Computed values

When MgN₄Si₂Zn (Pc) is calculated with PBE, the energy of mixing from MgSiN2 and ZnSiN2 in the Pna21 structure is -4.191 meV/atom. When the (101̄0) face of Bi₂Li₃Y (P3̄m1) (4.0 Å film) is calculated with PBE (remark: doubtful), the density of states within about 0.2 eV of the Fermi level is 0.370 states/eV per atom.